Computed values

formula & system & functional & remark & electron affinity χ [eV] \\
\hline
BiSbTe3 & sheet & DFT (r2SCAN) & - & 4.38 \\
W2MoS3Se3 & two-dimensional (2D) nanosheet & BLYP & doubtful & 3.53 \\
GeAs2STe3 & sheet & HSE06@PBE & doubtful: the step to a band edge, which was taken from another method's bands, may not hold here & 4.55 \\
Al2SeS & two-dimensional (2D) nanosheet & hybrid DFT (HSE06) & - & 3.73 \\
GeSb2Se4 & two-dimensional (2D) nanosheet & DFT (PBEsol) & doubtful & 4.81 \\
Bi4Sb2S9 & two-dimensional (2D) nanosheet & DFT (PBEsol) & - & 5.29 \\
PbSeO3 & two-dimensional (2D) nanosheet & r2SCAN+SOC & - & 2.27 \\
CdInAlO4 & two-dimensional (2D) nanosheet & PBE+D3(BJ) & doubtful & 4.56 \\
Sn2SSe3 & two-dimensional (2D) nanosheet & DFT (PBEsol) & doubtful & 5.23 \\
CoNbS4 & two-dimensional (2D) nanosheet, +1% uniaxial strain along the shortest lattice vector & DFT (PBE) & - & 5.23 \\
SnGeRhVSe6 & two-dimensional (2D) nanosheet & DFT (PBEsol) & doubtful & 4.05 \\
SnPtS3Se & two-dimensional (2D) nanosheet, +1.5% uniaxial strain along the shortest lattice vector & DFT (PBEsol) & doubtful & 5.05 \\